Computed values

With AM05, we obtain for rhombohedral FeCoNi$_2$ (space group R-3m, #166) (-1.5% equibiaxial strain in (0001), other strain components zero) a magnetic moment per atom of 1.31 Bohr magnetons per atom.
Calculations on orthorhombic MoFe (space group Cmme, #67) (under uniaxial strain of +2% in the [100] direction, other dimensions fixed) with DFT-LDA yield a magnetic moment per atom of 1.05 Bohr magnetons per atom.
With r2SCAN meta-GGA, we obtain for cubic SrRuO$_3$ (space group Pm-3m, #221) (pressurized to 10 GPa) a magnetic moment per atom of 0.41 Bohr magnetons per atom. In experiments on SrRuO3 (orthorhombic) at ambient pressure, the saturation moment per atom is 0.28 μB (low temperature).
With PBE+U, we obtain for hexagonal EuNiAs (space group P6$_3$/mmc, #194) a magnetic moment per atom of 2.32 Bohr magnetons per atom.
Calculations on lacunar spinel Mo$_4$AlS$_8$ (space group F-43m, #216) (+1.5% (001) biaxial strain) with HSE06 hybrid DFT yield a magnetic moment per atom of 0.08 Bohr magnetons per atom.
Calculations on Cu2FeSSe2 (space group P3m1) (+1% uniaxial strain along [11-20]) with DFT (PBEsol) yield a magnetic moment per atom of 0.30 Bohr magnetons per atom.
With r2SCAN meta-GGA, we obtain for orthorhombic LiNiHfO$_4$ (space group Cmcm, #63) a magnetic moment per atom of 0.15 Bohr magnetons per atom.
With PBE+U, we obtain for orthorhombic Eu$_3$Pd$_6$Sn$_5$ (space group Pmmn, #59) a magnetic moment per atom of 1.52 Bohr magnetons per atom.
Calculations on InFeSeTe (space group P3m1) with rev-vdW-DF2 yield a magnetic moment per atom of 0.53 Bohr magnetons per atom.
With DFT-LDA, we obtain for orthorhombic IrCo$_5$ (space group Cmmm, #65) a magnetic moment per atom of 1.11 Bohr magnetons per atom.
With PBE+U, we obtain for trigonal Sr$_3$TiV$_2$O$_9$ (space group P-3m1, #164) a magnetic moment per atom of 0.13 Bohr magnetons per atom.
Calculations on cubic Mn$_{11}$IrRh$_3$ (space group Fm-3m, #225) with DFT (PBE) yield a magnetic moment per atom of 2.60 Bohr magnetons per atom.
Calculations on CdMnTi2O6 (space group R3) with RPBE yield a magnetic moment per atom of 0.50 Bohr magnetons per atom.
Calculations on beta-MnO2 (space group P42/mnm) (+2.25% uniaxial strain along [110]) with DFT-LDA yield a magnetic moment per atom of 0.01 Bohr magnetons per atom.
With DFT (PBE), we obtain for PtMnSb (space group I-4m2) (remark: not the ground state) a magnetic moment per atom of 0.00 Bohr magnetons per atom. Measurements on PtMnSb (F-43m) find a saturation moment per atom of 1.32 μB (ground state).
Calculations on orthorhombic AgCoVO$_4$ (space group Pnma, #62) with r2SCAN meta-GGA yield a magnetic moment per atom of 0.43 Bohr magnetons per atom.
With DFT (PBE), we obtain for bcc Fe (space group Im-3m) a magnetic moment per atom of 2.16 Bohr magnetons per atom. In experiments on it, the saturation moment per atom is 2.22 μB (ground state).
Calculations on trigonal CoNiCu$_2$ (space group P3m1, #156) (-1.6% (0001) biaxial strain) with DFT-LDA yield a magnetic moment per atom of 0.42 Bohr magnetons per atom.
With DFT (PBE), we obtain for rhombohedral SrTi$_2$HfO$_6$ (space group R32, #155) a magnetic moment per atom of 0.16 Bohr magnetons per atom.
Calculations on monoclinic Sr$_2$MnO$_3$ (space group C2/c, #15) with PBE+U yield a magnetic moment per atom of 0.00 Bohr magnetons per atom.
Calculations on cubic Gd$_3$AlC (space group Pm-3m, #221) with r2SCAN meta-GGA yield a magnetic moment per atom of 4.25 Bohr magnetons per atom.
Calculations on tetragonal LuCoMnSi$_2$ (space group I-4m2, #119) with LAK yield a magnetic moment per atom of 0.69 Bohr magnetons per atom.
With HSE06 hybrid DFT, we obtain for rhombohedral Na$_4$CrPtF$_{12}$ (space group R-3m, #166) a magnetic moment per atom of 0.11 Bohr magnetons per atom.
Calculations on hexagonal Co$_2$Pt$_2$SiGe (space group P-6m2, #187) with DFT-LDA yield a magnetic moment per atom of 0.12 Bohr magnetons per atom.